Formula & Symmetry & Case & Functional & Remark & Result \\
\hline
Cd₂HgSe₃ & Imm2 & - & GGA-PBEsol & - & shear modulus (Hill average) 15.03 GPa; Young's modulus (Hill average) 41.10 GPa; Poisson's ratio (Hill average) 0.368; longitudinal speed of sound in a polycrystal 3.343 km/s; transverse speed of sound in a polycrystal 1.530 km/s; elastic Debye temperature 167.9 K \\
C₂₀H₂₀AsF₆O₄S₁₂ & P-1 & at 3 gigapascals & PBEsol+D3(BJ) & - & density of states within about 0.4 eV of the Fermi level 0.066 states/eV per atom \\
Cs₆AgAuO₂ & P-6m2 & - & HSE06 & - & formation energy -0.6 eV per atom \\
P₃Cl₁₄Br & I4/m & [110] axis strained uniaxially by -2% & GGA-PBEsol & - & energy relative to the unstrained cell 0.230 meV/atom; uniaxial stress, positive in tension -0.102 GPa \\
Cr₂AsTe₆ & P-31m & - & LDA & - & calculated band gap 0.0 eV \\
NaCdF3 & Pm-3m & - & r²SCAN+rVV10 & doubtful & hole mass (harmonic mean over directions) 0.989 m_e \\
C₈H₁₈N₂S₄ & C2/m & - & r²SCAN+D3(BJ) & - & formation energy -0.2 eV per atom \\
MnZr₃O₈ & R-3m & fixed MnRh₃O₈ cell & r²SCAN+rVV10 & - & onset of strong absorption (10 per μm) 3.361 eV; reflectance at 589 nm 17.71 %; refractive index at 589 nm 2.453; extinction coefficient at 589 nm 0.000; refractive index at 193 nm 2.022; extinction coefficient at 193 nm 1.116 \\